DFT results

monoclinic Rb$_{2}$CaSn$_{2}$Se$_{4}$ in C2/m, No. 12, (010) facet, film 8.3 angstroms in thickness by r²SCAN => electron affinity 2.9 eV
tetragonal SrPtZn in P4/nmm, No. 129, (100) facet, film 6.5 angstroms in thickness by PBEsol => surface energy 0.9 J/m2
tetragonal Ca$_{3}$Cu$_{2}$O$_{4}$Br$_{2}$ in I4/mmm, No. 139, isolated sheet, 1-layer-thick film by HSE06+D3(BJ) => work function 5.8 eV
Li2BaSrBi2 in P-3m1, (11-20) surface, 7.4 Å film by HSE12s => ionization potential 3.8 eV
tetragonal SrAuZn$_{2}$Sn in I4mm, No. 107, (100) facet, film 8.9 angstroms in thickness by PBEsol => work function 3.4 eV
cubic TiNb$_{3}$ in Fm$\bar{3}$m, No. 225, (110) facet, film 13.8 angstroms in thickness by PBEsol => surface energy 2.2 J/m2
monoclinic copper zinc silicon sulfide (Cu$_{2}$ZnSiS$_{4}$) in Pc, No. 7, Pb$_{Cu}$ (site 2 of 2), 1 of 8 replaced by r²SCAN => lattice constant a 6.237 Å, lattice constant b 6.534 Å, lattice constant c 9.634 Å, mean distance from the doped site to its 4 nearest neighbours 2.800 Å, change in volume per atom 4.534 %
orthorhombic CsRbPdSe$_{2}$ in Imm2, No. 44, (100) facet, film 7.6 angstroms in thickness by HSE06 => electron affinity 1.9 eV
monoclinic Ca$_{2}$Pt$_{2}$In in C2/c, No. 15, (010) facet, film 11.3 angstroms in thickness by r2SCAN+SOC (remark: doubtful: it includes the strain energy of another functional's geometry) => surface energy 1.0 J/m2
orthorhombic CaYCuTe$_{3}$ in Cmcm, No. 63 by r²SCAN => lattice constant a 4.256 Å, lattice constant b 14.21 Å, lattice constant c 11.38 Å
tetragonal Mg$_{6}$RhAg in I4/mmm, No. 139, (100) facet, film 11.4 angstroms in thickness by r2SCAN+SOC (remark: doubtful: it includes the strain energy of another functional's geometry) => surface energy 1.0 J/m2
orthorhombic Pb$_{5}$CdSe$_{3}$Te$_{3}$ in Pmm2, No. 25, neutral Te$_{Pb}$ (site 1 of 5), 24 atoms/cell by r²SCAN (remark: doubtful: the moment doesn't fit the electron count, so bands are partly filled on this k-mesh) => net spin moment of the cell 0.546 μB, largest spin moment on one atom 0.180 μB
PtGeTe in Pca21, (010) surface, 12.6 Å film by r2SCAN+rVV10 => electron affinity 5.1 eV
tetragonal Ti$_{3}$RuPd$_{4}$ in P4/mmm, No. 123, Pt$_{Pd}$ (next to 8 Pd, 1 Ru and 5 Ti), 1 of 16 replaced by r²SCAN => density of states within about 0.4 eV of the Fermi level 0.497 states/eV per atom
monoclinic barium diselenite (BaSe$_{2}$O$_{5}$) in C2/c, No. 15, isolated sheet, 2-layer slab by rVV10 => cleavage energy 0.4 J/m2
SmC3O6H3 in R3m by r²SCAN => density of states within about 0.4 eV of the Fermi level 0.265 states/eV per atom, spin polarisation near the Fermi level 99.77 %, largest spin moment on one atom 4.856 μB
orthorhombic KLiCu$_{2}$Cl$_{4}$ in I222, No. 23, (001) facet, film 8.0 angstroms in thickness by PBEsol => computed smallest direct gap 2.539 eV
rhombohedral YSc$_{3}$Ni$_{4}$ in R$\bar{3}$m, No. 166 by HSE06 => density of states within about 0.4 eV of the Fermi level 0.505 states/eV per atom
platinum monoboride (PtB), (100) slab, about 8 Å thick, with cobalt in place of the outermost platinum by PBEsol => magnetic moment 0.3 μB/atom
B2 ruthenium aluminide in Pm$\bar{3}$m, No. 221, Sn$_{Ru}$, 1 of 16 replaced by r²SCAN => lattice constant a 3.002 Å, mean distance from the doped site to its 8 nearest neighbours 2.770 Å, change in volume per atom 1.974 %
UN2 in Fm-3m, (111) surface, 18.1 Å film by HSE06 => ionization potential 6.0 eV
Pd7Sn4Pb4 in Pm by N12 (remark: doubtful: it includes the strain energy of another functional's geometry) => energy of mixing from Pd7Sn8 and Pd7Pb8 in the P2/m structure 18.25 meV/atom
rhombohedral Ba$_{2}$PtAl$_{2}$ in R$\bar{3}$m, No. 166, (11$\bar{2}$0) facet, film 8.6 angstroms in thickness by PBEsol => mean distance to the nearest neighbour 2.801 Å, distance between the film's outermost nuclei 7.495 Å, shortest distance between two atoms 2.497 Å
tetragonal V$_{2}$MoAu in P4/mmm, No. 123, neutral Va$_{V}$, relative to the pure elements, supercell of 32 atoms by PET-OMAD-S (machine-learned potential) => formation energy 1.9 eV
hexagonal Ti$_{2}$PtAl$_{3}$ in P6$_{3}$/mmc, No. 194 by PBEsol => computed band gap 0.0 eV
Mg3ZnGa2P2N8 in P1 by HSE06 => computed band gap 4.0 eV
monoclinic Sn$_{3}$Ge$_{7}$Si$_{6}$ in Cm, No. 8, P$_{Ge}$ (site 2 of 7), 1 of 14 replaced by r²SCAN (remark: doubtful) => density of states within about 0.4 eV of the Fermi level 0.154 states/eV per atom
nickel selenide (NiSe), (110) slab, about 9 Å thick, with tellurium in place of the outermost selenium by HSE12s => density of states within about 0.2 eV of the Fermi level 0.572 states/eV per atom
GaAl2Te3 in C2/m, sheet, 1 layer by PBEsol+D3(BJ) => ionization potential 4.8 eV
orthorhombic Rb$_{2}$PdF$_{3}$Cl in Amm2, No. 38, (110) facet, film 7.1 angstroms in thickness by HSE06 => electron affinity 2.1 eV
hexagonal K$_{6}$AsBi in P$\bar{6}$m2, No. 187, (11$\bar{2}$0) facet, film 8.9 angstroms in thickness by r²SCAN => mean distance to the nearest neighbour 3.383 Å, distance between the film's outermost nuclei 6.500 Å, shortest distance between two atoms 3.261 Å
M'-lutetium tantalate, vanadium-for-Ta substitution, 1 of 4 replaced by PBEsol => substitution energy 2.1 eV